DFT results

## largely disordered Ag3Y on amorphous HfO2 with 7 O/nm² between them
r2SCAN results
remark: a learned potential made the glass; this method failed its lab check
effective work function: 4.419 eV

## LaZr on top of a-HfO2
r2SCAN results
remark: a learned potential made the glass; this method failed a lab check: effective work function on HfO₂
effective work function: 3.263 eV

## Mg on amorphous SiO2
r2SCAN results
remark: a learned potential made the glass
effective work function: 3.359 eV
work function of the parted electrode: 3.579 eV

## Al3Cd on top of a-SiO2
r2SCAN results
remark: a learned potential made the glass
effective work function: 3.984 eV
work function of the parted electrode: 4.084 eV
unrelaxed work of separation: 0.597 J/m²